Ga-Zn-O in the amorphous phase (Ga:Zn at. ratio 2:1), O atom (bonded to 2 Ga and 2 Zn; 3.64 Å from the defect) at an O vacancy (charge 0; the missing O was bonded to 2 Ga and 1 Zn; nearest metals Zn at 1.6 Å, Ga at 1.7 Å, Ga at 2.4 Å, Ga at 3.1 Å and Ga at 3.2 Å) by r²SCAN (remark: such values missed their lab check; a learned potential made the glass) → C_Q(¹⁷O) 1.72 MHz, η_Q 0.34
amorphous In-Ga oxide (In:Ga = 1:5), O atom (bonded to 1 In and 2 Ga at 1.82 to 2.21 Å) (the highest in coupling of 3 such), defect-free, quenched sample 6 by HSE06 on r2SCAN geometries (remark: such values missed their lab check; a learned potential made the glass) → C_Q(¹⁷O) 6.24 MHz
amorphous InGaZnO4 quenched at 270 K/ps, O atom (bonded to 2 In and 1 Ga; 3.31 Å from the defect) at two interstitial H from a split H2 (charge 0; as one H on metal and a hydroxyl; the metals nearest to either H are Zn at 1.7 Å, In at 2.1 Å, Zn at 2.5 Å, Zn at 2.5 Å and In at 2.7 Å) by r²SCAN (remark: such values missed their lab check; a learned potential made the glass) → C_Q(¹⁷O) 4.94 MHz, η_Q 0.89
amorphous In-Zn oxide (In:Zn = 1:5), O atom (neighbours Zn at 1.86 Å (which has 3 O), Zn at 1.95 Å (4 O), Zn at 2.14 Å (4 O), In at 2.17 Å (5 O); 2.46 Å from the defect) at an O vacancy (charge +2; the missing O was bonded to 1 In and 3 Zn; nearest metals Zn at 2.0 Å, Zn at 2.2 Å, Zn at 2.5 Å, In at 2.6 Å and In at 3.3 Å) by r²SCAN (remark: such values missed their lab check; a learned potential made the glass) → C_Q(¹⁷O) 3.07 MHz, η_Q 0.32
In-Zn-O in the amorphous phase (In:Zn at. ratio 1:2), O atom (bonded to 2 In and 3 Zn; 2.96 Å from the defect) at an O vacancy with one H 2.9 Å away (charge -1; as H on metal; the missing O was bonded to 1 In and 3 Zn; the metals nearest to the vacant site are Zn at 1.5 Å, Zn at 1.6 Å, Zn at 1.9 Å, In at 2.7 Å and In at 2.9 Å) by r²SCAN (remark: such values missed their lab check; a learned potential made the glass; metals trap two of the electrons, and in HSE06 such forms are almost never as stable as charge +1) → C_Q(¹⁷O) -1.34 MHz, η_Q 0.85
amorphous In-Ga oxide (In:Ga = 1:2), O atom (bonded to 3 Ga at 1.86 to 1.89 Å), defect-free, quenched sample 4 by HSE06 on r2SCAN geometries (remark: such values missed their lab check; a learned potential made the glass) → C_Q(¹⁷O) 7.25 MHz
Ga-Zn-O in the amorphous phase (Ga:Zn at. ratio 5:1), O atom (bonded to 3 Ga; 3.64 Å from the defect) at an O vacancy (charge 0; the missing O was bonded to 3 Ga; nearest metals Ga at 1.6 Å, Ga at 1.7 Å, Ga at 2.3 Å, Ga at 3.2 Å and Ga at 3.3 Å) by LAK on r2SCAN geometries (remark: such values missed their lab check; a learned potential made the glass; includes a lasting rearrangement of the glass) → C_Q(¹⁷O) 4.79 MHz
In-Ga-O in the amorphous phase (In:Ga at. ratio 1:1), O atom (bonded to 1 In and 2 Ga; 2.68 Å from the defect) at interstitial H (charge -1; as H on metal; nearest metals Ga at 1.7 Å, Ga at 2.0 Å, In at 3.1 Å, In at 3.1 Å and In at 3.3 Å) by LAK on r2SCAN geometries (remark: such values missed their lab check; a learned potential made the glass; usually not the lowest form at this charge) → C_Q(¹⁷O) 4.84 MHz
amorphous In-Ga-Zn-O (In:Ga:Zn = 5:1:6), O atom (bonded to 1 In and 2 Zn; 2.83 Å from the defect) at an O vacancy holding one H (charge -1; as H on metal; the missing O was bonded to 3 In and 1 Ga; nearest metals In at 2.2 Å, In at 2.6 Å, Ga at 2.7 Å, In at 2.8 Å and In at 3.3 Å) by HSE06 on r2SCAN geometries (remark: such values missed their lab check; a learned potential made the glass; it may ionize in a larger cell; metals trap two of the electrons, and in HSE06 such forms are almost never as stable as charge +1) → C_Q(¹⁷O) 4.35 MHz
Ga-Zn-O in the amorphous phase (Ga:Zn at. ratio 1:1), O atom (bonded to 2 Ga and 1 Zn; 2.49 Å from the defect) at interstitial H (charge +1; as a hydroxyl; nearest metals Zn at 2.4 Å, Ga at 2.4 Å, Zn at 2.4 Å, Ga at 2.6 Å and Zn at 3.0 Å) by LAK on r2SCAN geometries (remark: such values missed their lab check; a learned potential made the glass) → C_Q(¹⁷O) 5.27 MHz
amorphous In-Ga-Zn-O (In:Ga:Zn = 1:2:1), O atom (bonded to 2 Ga and 1 Zn at 1.88 to 2.01 Å), defect-free, quenched sample 8 by HSE06 on r2SCAN geometries (remark: such values missed their lab check; a learned potential made the glass) → C_Q(¹⁷O) 5.11 MHz
amorphous In-Ga-Zn-O (In:Ga:Zn = 3:1:1), O atom (bonded to 3 In and 1 Zn; 2.63 Å from the defect) at an O vacancy holding two H (charge 0; as two H on metals; the missing O was bonded to 3 In and 1 Zn; nearest metals In at 2.1 Å, In at 2.1 Å, Zn at 2.3 Å, In at 2.5 Å and Zn at 2.9 Å) by LAK on r2SCAN geometries (remark: such values missed their lab check; a learned potential made the glass) → C_Q(¹⁷O) 1.23 MHz
amorphous In-Ga-Zn oxide (In:Ga:Zn = 3:2:1), O atom (bonded to 3 In and 1 Zn; 3.53 Å from the defect) at an O vacancy holding one H (charge +1; as H on metal; the missing O was bonded to 1 Ga and 3 Zn; nearest metals Ga at 1.8 Å, Zn at 2.1 Å, Zn at 2.4 Å, Zn at 2.5 Å and In at 3.2 Å) by r²SCAN (remark: such values missed their lab check; a learned potential made the glass) → C_Q(¹⁷O) 1.89 MHz, η_Q 0.71
In-Ga-O in the amorphous phase (In:Ga at. ratio 2:1), O atom (bonded to 3 In and 1 Ga; 3.24 Å from the defect) at an O vacancy holding one H (charge -1; as H on metal; the missing O was bonded to 2 In and 1 Ga; nearest metals Ga at 1.8 Å, In at 2.0 Å, In at 2.4 Å, In at 3.4 Å and In at 3.5 Å) by HSE06 on r2SCAN geometries (remark: such values missed their lab check; a learned potential made the glass; it may ionize in a larger cell; metals trap two of the electrons, and in HSE06 such forms are almost never as stable as charge +1; includes a lasting rearrangement of the glass) → C_Q(¹⁷O) 4.34 MHz
amorphous In-Ga-Zn-O (In:Ga:Zn = 1:3:2), O atom (bonded to 1 In, 1 Ga and 1 Zn; 3.76 Å from the defect) at an O vacancy (charge +2; the missing O was bonded to 1 In, 2 Ga and 1 Zn; nearest metals In at 2.1 Å, Zn at 2.3 Å, Ga at 2.4 Å, Ga at 2.4 Å and In at 2.8 Å) by LAK on r2SCAN geometries (remark: such values missed their lab check; a learned potential made the glass) → C_Q(¹⁷O) 4.27 MHz
amorphous In-Zn oxide (In:Zn = 1:1), O atom (bonded to 1 In and 2 Zn; 3.42 Å from the defect) at interstitial H (charge +1; as a hydroxyl; nearest metals In at 2.6 Å, In at 2.6 Å, In at 2.8 Å, Zn at 2.9 Å and Zn at 3.1 Å) by r²SCAN (remark: such values missed their lab check; a learned potential made the glass) → C_Q(¹⁷O) 4.90 MHz, η_Q 0.52
In-Ga-O in the amorphous phase (In:Ga at. ratio 3:1), O atom (bonded to 2 In and 1 Ga; 2.93 Å from the defect) at an O vacancy (charge +2; the missing O was bonded to 2 In and 2 Ga; nearest metals Ga at 2.0 Å, Ga at 2.1 Å, In at 2.6 Å, In at 2.7 Å and In at 3.6 Å) by LAK on r2SCAN geometries (remark: such values missed their lab check; a learned potential made the glass) → C_Q(¹⁷O) 5.50 MHz
amorphous In-Ga-Zn oxide (In:Ga:Zn = 2:3:1), O atom (bonded to 1 In and 2 Ga at 1.88 to 2.23 Å), defect-free, quenched sample 8 by HSE06 on r2SCAN geometries (remark: such values missed their lab check; a learned potential made the glass) → C_Q(¹⁷O) 5.06 MHz
In-Zn-O in the amorphous phase (In:Zn at. ratio 2:1), O atom (bonded to 3 In and 1 Zn at 2.04 to 2.24 Å), defect-free, quenched sample 3 by r²SCAN (remark: such values missed their lab check; a learned potential made the glass) → C_Q(¹⁷O) -1.31 MHz, η_Q 0.54
Ga-Zn-O in the amorphous phase (Ga:Zn at. ratio 1:5), O atom (bonded to 4 Zn; 3.15 Å from the defect) at an O vacancy holding one H (charge -1; as H on metal; the missing O was bonded to 4 Zn; nearest metals Zn at 1.6 Å, Zn at 1.8 Å, Zn at 2.1 Å, Zn at 2.3 Å and Zn at 3.1 Å) by r²SCAN (remark: such values missed their lab check; a learned potential made the glass; it may ionize in a larger cell; metals trap two of the electrons, and in HSE06 such forms are almost never as stable as charge +1) → C_Q(¹⁷O) -2.57 MHz, η_Q 0.56
amorphous In-Ga-Zn oxide (In:Ga:Zn = 1:4:1), O atom (bonded to 3 Ga at 1.87 to 2.03 Å), defect-free, quenched sample 8 by HSE06 on r2SCAN geometries (remark: such values missed their lab check; a learned potential made the glass) → C_Q(¹⁷O) 6.05 MHz
amorphous In-Ga-Zn oxide (In:Ga:Zn = 2:1:2), O atom (neighbours Ga at 1.84 Å (which has 4 O), Zn at 1.97 Å (3 O), In at 2.08 Å (4 O); 2.7 Å from the defect) at an O vacancy holding one H (charge +1; as H on metal; the missing O was bonded to 2 In and 1 Zn; nearest metals In at 2.0 Å, Zn at 2.1 Å, In at 2.1 Å, Zn at 2.9 Å and Ga at 3.6 Å) by r²SCAN (remark: such values missed their lab check; a learned potential made the glass) → C_Q(¹⁷O) 5.17 MHz, η_Q 0.66
amorphous In-Ga-Zn-O (In:Ga:Zn = 1:3:6), O atom (bonded to 2 In and 1 Zn; to 2 In and 2 Zn without the defect; 1.97 Å from the defect) at an O vacancy (charge +2; the missing O was bonded to 3 In and 1 Zn; nearest metals Zn at 2.4 Å, In at 2.4 Å, In at 2.5 Å, In at 2.7 Å and In at 2.9 Å) by LAK on r2SCAN geometries (remark: such values missed their lab check; a learned potential made the glass; includes a lasting rearrangement of the glass) → C_Q(¹⁷O) 3.39 MHz
am-Ga2O3, O atom (bonded to 3 Ga; 3.60 Å from the defect) at interstitial H (charge -1; as a hydroxyl; nearest metals Ga at 2.4 Å, Ga at 2.6 Å, Ga at 3.0 Å, Ga at 3.4 Å and Ga at 3.4 Å) by r²SCAN (remark: such values missed their lab check; a learned potential made the glass; metals trap two of the electrons; includes a lasting rearrangement of the glass) → C_Q(¹⁷O) 6.34 MHz, η_Q 0.07
In-Zn-O in the amorphous phase (In:Zn at. ratio 1:3), O atom (bonded to 4 Zn; 3.26 Å from the defect) at an O vacancy with one H 3.0 Å away (charge -1; as H on metal; the missing O was bonded to 1 In and 3 Zn; the metals nearest to the vacant site are Zn at 1.4 Å, Zn at 1.5 Å, In at 2.1 Å, Zn at 2.5 Å and Zn at 3.2 Å) by HSE06 on r2SCAN geometries (remark: such values missed their lab check; a learned potential made the glass; it may ionize in a larger cell; metals trap two of the electrons, and in HSE06 such forms are almost never as stable as charge +1) → C_Q(¹⁷O) -1.96 MHz
Ga-Zn-O in the amorphous phase (Ga:Zn at. ratio 1:2), O atom (bonded to 4 Zn; 2.97 Å from the defect) at an O vacancy (charge 0; the missing O was bonded to 1 Ga and 2 Zn; nearest metals Zn at 1.6 Å, Zn at 1.6 Å, Ga at 1.6 Å, Zn at 3.3 Å and Zn at 3.4 Å) by r²SCAN (remark: such values missed their lab check; a learned potential made the glass) → C_Q(¹⁷O) -2.26 MHz, η_Q 0.85
In-Zn-O in the amorphous phase (In:Zn at. ratio 5:1), O atom (bonded to 2 In and 1 Zn; to 3 In and 1 Zn without the defect; 3.16 Å from the defect) at interstitial H (charge -1; as H on metal; nearest metals In at 1.8 Å, Zn at 1.9 Å, In at 2.8 Å, Zn at 2.9 Å and In at 2.9 Å) by r²SCAN (remark: such values missed their lab check; a learned potential made the glass; usually not the lowest form at this charge) → C_Q(¹⁷O) 3.55 MHz, η_Q 0.84
amorphous In-Ga-Zn-O (In:Ga:Zn = 2:1:3), O atom (bonded to 1 In, 1 Ga and 2 Zn; 2.52 Å from the defect) at an O vacancy holding one H (charge -1; as H on metal; the missing O was bonded to 2 In and 2 Zn; nearest metals Zn at 1.7 Å, In at 1.8 Å, Zn at 2.0 Å, In at 2.4 Å and In at 3.5 Å) by HSE06 on r2SCAN geometries (remark: such values missed their lab check; a learned potential made the glass; it may ionize in a larger cell; metals trap two of the electrons, and in HSE06 such forms are almost never as stable as charge +1) → C_Q(¹⁷O) -2.84 MHz
amorphous In-Ga-Zn-O (In:Ga:Zn = 10:1:1), O atom (neighbours In at 2.05 Å (which has 5 O), In at 2.15 Å (6 O), In at 2.22 Å (6 O); 2.71 Å from the defect) at interstitial H (charge -1; as H on metal; nearest metals In at 1.8 Å, Zn at 2.2 Å, In at 2.8 Å, In at 3.2 Å and In at 3.2 Å) by r²SCAN (remark: such values missed their lab check; a learned potential made the glass; usually not the lowest form at this charge; includes a lasting rearrangement of the glass) → C_Q(¹⁷O) 5.19 MHz, η_Q 0.82
am-In2O3, O atom (bonded to 4 In; to 3 In without the defect; 3.64 Å from the defect) at an O vacancy with one H 2.6 Å away (charge -1; as H on metal; the missing O was bonded to 4 In; the metals nearest to the vacant site are In at 1.8 Å, In at 2.1 Å, In at 2.3 Å, In at 3.0 Å and In at 3.9 Å) by HSE06 on r2SCAN geometries (remark: such values missed their lab check; a learned potential made the glass; it may ionize in a larger cell; metals trap two of the electrons, and in HSE06 such forms are almost never as stable as charge +1) → C_Q(¹⁷O) -3.18 MHz